Calculated properties

Formula & System & Theory & Remark & log10 of the net rate per site in s⁻¹ at 150 °C, ignoring competing reactions & log10 of the net rate per site in s⁻¹ at 250 °C, ignoring competing reactions & log10 of the net rate per site in s⁻¹ at 350 °C, ignoring competing reactions & log10 of the net rate per site in s⁻¹ at 450 °C, ignoring competing reactions \\
\hline
a-SiO$_2$ in the dried state (surface concentration of free OH: 1.4/nm²) with Si sites that are strained and exposed & reaction BCl3 → BCl2* + Cl* (opening one of the surface's Si-O bonds), 1.45 nm² surface unit cell, gas-phase pressure of 10 Pa & transition-state theory on HSE06-D3(BJ)//r²SCAN+rVV10 & r2SCAN+rVV10 missed its lab check on sticking probabilities; one patch of a glass that a learned potential made; the product can fall back, so it assumes a further step that takes 1 s; the slab has a lower form & 3.5 & 3.0 & 1.6 & -0.2 \\